Simulation summary

DFT (LDA) predicts that SnMoS4 (#115) has a volume of 18.6 Å³/atom. DFT (r2SCAN) gives CdGaAlSe4 (I-4) a volume of 26.1 Å³/atom. DFT-PBE predicts that Ti3HfSi4 (#6) (-1.5% (001) biaxial strain) has a volume of 15.3 Å³/atom. RPBE gives Mo7Nb (#12) a volume of 16.3 Å³/atom.